Simulation summary

Formula & Functional & Remark & G_ads (harmonic), 10 Pa, 200 °C [eV] & G_ads (harmonic), 10 Pa, 300 °C [eV] & G_ads (harmonic), 10 Pa, 400 °C [eV] \\
\hline
HCN/Al3Sc(111) with mixed Al/Sc termination & optB88-vdW//rev-vdW-DF2 & the same calculation in rev-vdW-DF2 missed its lab check on binding energies & -0.58 & -0.32 & -0.07 \\
Al(CH3)Br2 adsorbed on Al-terminated γ-TiAl(110) & optB88-vdW//rev-vdW-DF2 & the same calculation in rev-vdW-DF2 missed its lab check on binding energies; some starts fell apart, so it may be short-lived & -0.46 & -0.19 & 0.07 \\
AlBrI2 on Al-terminated Al3Ti(110) & RPBE//rev-vdW-DF2 & the same calculation in rev-vdW-DF2 missed its lab check on binding energies & 0.04 & 0.31 & 0.58 \\
adsorbed SiHF3 on the Ru/Si-terminated (110) surface of CsCl-type RuSi & optB88-vdW//rev-vdW-DF2 & the same calculation in rev-vdW-DF2 missed its lab check on binding energies; a pose with a barely broken bond is lower; some starts fell apart, so it may be short-lived & 0.83 & 1.04 & 1.25 \\